Simulation summary

Within HSE06 on r2SCAN+rVV10 geometries, Mg-Si co-doped h-BN-like AlN (8.33% Mg, 8.33% Si of cation sites), constrained to be planar (epitaxially strained to the (0001) plane of the wurtzite phase at -2% biaxial strain, single Al₄₀Mg₄Si₄N₄₈ SQS) (remark: not checked against measurements) is found to have a highest occupied level with respect to that of the wurtzite film, using the anions for alignment of 1.19 eV and a lowest unoccupied eigenvalue with the wurtzite film's set to zero (anion alignment) of 0.66 eV.